Calculated properties

| Compound | Space group | System | Theory | Remark | Conduction band minimum below the vacuum level [eV] |
|---|---|---|---|---|---|
| In2AgNaTe4(100) surface | I-42m | film thickness 6.4 Å | r2SCAN | - | 4.0 |
| InHg2CuSe4(010) surface | Cm | film thickness 8.4 Å | HSE06 | - | 4.2 |
| SrGeF | - | thin film exposing the (11-20) face, thickness ≈ 8 Å, indices referred to the ordered cell, Sn substituted for the outermost Ge | r2SCAN | - | 3.2 |
| Pb2SeTe(010) surface | C2/m | film thickness 17.8 Å | LDA | - | 4.3 |
| CaYCuTe3 | P21/m | (010) surface, 8.4 Å film | r2SCAN+rVV10+SOC | - | 3.4 |
| AlGa4N3P2(100) surface | C2 | film thickness 7.7 Å | optB88-vdW | doubtful: the cells may differ in a second way, such as a distortion that only some of them made, so their differences needn't come from the stated change | 4.9 |
| ZrSe2Cl2 | C2/m | isolated sheet, thickness of 2 layers | r2SCAN+D3(BJ) | - | 4.5 |
| Bi2Mg6N(111) surface | Fm-3m | film thickness 10.4 Å | PBEsol | - | 3.1 |
| AsSeCl | C2/m | sheet, 3 layers | r2SCAN+D3(BJ) | - | 4.9 |
| K2NaCrH6 | Fm-3m | (110) surface, 5.7 Å film | PBEsol | - | 1.8 |
| BiVO4 | Pbcn | (010) surface, 17.8 Å film | r2SCAN | - | 4.8 |
| SiTe2 (silicon ditelluride) | P2_1/c | isolated sheet, 1-layer-thick film | mTASK | - | 2.7 |